DFT results

According to r2SCAN+rVV10, Zr₂SiAsTe₂ (No. 115) has a density of 6.42 g/cm³, an energy above competing phases of 14 meV/atom, a cohesive energy of 5.12 eV/atom and a states at Fermi level of 0.23 per eV per atom. According to r2SCAN, beta-calcium borohydride (No. 84) has a density of 1.19 g/cm³, an energy above competing phases of 9 meV/atom and a cohesive energy of 3.41 eV/atom. Measurements on Ca(BH4)2 (phase not stated) find a density of 1.069 g/cm³. At the r2SCAN level, SrBi₆Te (No. 123) shows a density of 8.60 g/cm³, an energy above competing phases of 267 meV/atom, a cohesive energy of 2.46 eV/atom and a states at Fermi level of 0.41 per eV per atom. At the r2SCAN level, ScMgRhPt (No. 131) shows a density of 9.50 g/cm³, an energy above competing phases of -11 meV/atom, a cohesive energy of 5.23 eV/atom and a states at Fermi level of 0.32 per eV per atom. According to r2SCAN, CsK2CuSi4 (Ama2) has a density of 2.63 g/cm³, an energy above competing phases of 17 meV/atom and a cohesive energy of 3.23 eV/atom. At the r2SCAN level, Li2PoCl6 (P-31m) shows a density of 3.47 g/cm³, an energy above competing phases of 15 meV/atom and a cohesive energy of 2.84 eV/atom. According to r2SCAN, NiGa (No. 198) has a density of 8.72 g/cm³, an energy above competing phases of 7 meV/atom, a cohesive energy of 4.14 eV/atom and a states at Fermi level of 0.34 per eV per atom. According to r2SCAN, MgRh2Al (P4/mmm) has a density of 7.65 g/cm³, an energy above competing phases of -13 meV/atom and a states at Fermi level of 0.27 per eV per atom.